Calculated properties

Crystal, Space group, System, Theory, Remark, Result
(010)-oriented perovskite LaLuO₃ surface, -, "top layer half a plane of LaO, then O", r2SCAN meta-GGA, -, "surface relaxation Δz of the outer La atoms (relative to the slab center, outward positive) -0.12 Å; surface relaxation Δz of the outer O atoms (relative to the slab center, outward positive) -0.05 Å"
spinel Sn3N4, Fd-3m, "Al on Sn's site, site 16d at 0.5 0.5 0.5, in equilibrium with the phases into which the crystal would decompose", r2SCAN with HSE06 band edges, further charges may be stable, formation energy with the Fermi level at midgap 1.90 eV
tetragonal Sr₂TiO₃F₂, P4/nmm, "point defect F_O, Wyck. 4f, x/a = 0.75, y/b = 0.25, z/c = 0.29", r2SCAN with HSE06 band edges, further charges may be stable, PL band width W(300 K) for hole capture by the 0 state 0.67 eV
orthorhombic PrBO₃, Pnma, "point defect Prᵢ, in the growth regime where the defect forms most readily", r2SCAN with HSE06 band edges, -, formation energy with the Fermi level at midgap 4.39 eV
Na5Hf2F13, C2/m, self-trapped hole, r2SCAN meta-GGA, -, trapping energy 1.98 eV; energy level above the valence band maximum 4.98 eV; lattice deformation energy 3.00 eV
diamond cubic Si, Fd3̄m, S_Si–Cᵢ, HSE06 hybrid DFT, S_Si–C_i(0) can rearrange into a lower defect; S_Si–C_i(0) has rearranged away from the named sites; S_Si–C_i can rearrange into a lower defect, E_bind (> 0 is attractive) for EF at midgap 2.41 eV; E_bind (> 0 is attractive) for EF at the CBM 2.62 eV; E_bind (> 0 is attractive) for neutral defects 2.75 eV
(111̄)-oriented monoclinic InWO₄ surface, P2₁/c, "top layer O, then O and In₂W₂O₄, from the bulk band edges", r2SCAN+U, -, conduction band minimum below the vacuum level 4.5 eV
(112̄1)-oriented hexagonal YCuAl surface, P6̄2m, "top layer 2 Cu, then 2 Y", r2SCAN meta-GGA, -, work function φ 3.4 eV
(110)-oriented tetragonal Y₂MoO₆ surface, P4₂/mnm, "top layer O, then 2 O", r2SCAN meta-GGA, -, surface energy σ 0.9 J m-2
monoclinic ZnP₂S₆, C2/c, "point defect As_S, 8f lattice site located at 0.15, 0.44, 0.58", r2SCAN with HSE06 band edges, -, PL band width W(300 K) for electron capture by the 0 state 0.38 eV
KCrP2S7, C2, "(001) surface, ending in half a plane of K over S", r2SCAN meta-GGA, -, direction-averaged surface stress (tensile positive) 0.0 N/m
(111̄)-oriented triclinic Cu₂ZnSnSeS₃ surface, P1, "top layer S, then CuZn, from the bulk band edges", HSE06 hybrid DFT, -, E_vac − E_VBM 6.3 eV
α-quartz SiO₂, -, As_Si–Oᵢ, r2SCAN meta-GGA, the host may rearrange around As_Si–O_i(-3); As_Si–O_i(-3) may not be converged, E_bind (> 0 is attractive) for (As_Si-Oᵢ)′′′ from As_Si′ + Oᵢ′′ -0.91 eV
Ga2TeSe4, I4/m, I on Se's site, HSE06 hybrid DFT, further charges may be stable, (0/1+) CTL above the VBM 1.85 eV; (0/1+) CTL below the CBM 0.35 eV
Ba2RuH6, Fm-3m, "(110) surface, ending in 2 H over Ba2RuH2", r2SCAN meta-GGA, -, surface energy σ 0.7 J m-2
(111)-oriented tetragonal PbTe₃ surface, P4/mmm, "top layer half a plane of PbTe, then 2 Te", r2SCAN+rVV10, -, "surface relaxation Δz of the outer Pb atoms (relative to the slab center, outward positive) -0.13 Å; surface relaxation Δz of the outer Te atoms (relative to the slab center, outward positive) -0.04 Å"
Y₁.₇₉₂Sc₀.₂₀₈O₃, Ia3̄, random alloy, r2SCAN meta-GGA, -, V/N 15 Å^3/atom
Au3SnP7, P21/m, "C on P's site, site 4f at 0.17 0.08 0.83", HSE06 hybrid DFT, -, (1-/0) CTL above the VBM 0.02 eV; (1-/0) CTL below the CBM 0.46 eV
(0001)-oriented hexagonal Sr₃(BO₃)As surface, P6₃/mmc, "top layer half a plane of As, then Sr, from the bulk band edges", r2SCAN meta-GGA, -, E_vac − E_VBM 5.6 eV
cubic In₃AlP₄, P4̄3m, point defect V_P, r2SCAN with HSE06 band edges, further charges may be stable, (1+/3+) CTL above the VBM 0.22 eV; (1+/3+) CTL below the CBM 1.78 eV; (1-/1+) CTL above the VBM 1.24 eV; (1-/1+) CTL below the CBM 0.77 eV
Pd3Bi2S2, I213, "(100) surface, ending in PdS2 over 2 Pd and, on the other side, ending in Pd2Bi4 over PdS2", r2SCAN meta-GGA, -, γ_avg 0.64 J m-2; mean surface stress (fxx + fyy)/2 (tension positive) 0.7 N/m
triclinic C₁₁H₁₀Cu₂I₂N₂S, P1̄, self-trapped electron, r2SCAN+rVV10, no self-trapped carrier was found, trapping energy 0.00 eV
Tb(NO3)3, P21/c, -, r2SCAN+rVV10, -, strain ε of the layer when freed from the bulk 0.0 %; interlayer d-spacing of the bulk 10.85 Å; shortest interlayer contact 2.92 Å
(010)-oriented orthorhombic ZrRhZn surface, Cmcm, "top layer 2 Zn, then Rh and, on the other side, top layer Rh, then Zr", r2SCAN meta-GGA, -, γ_avg 1.74 J m-2; mean surface stress (fxx + fyy)/2 (tension positive) 1.8 N/m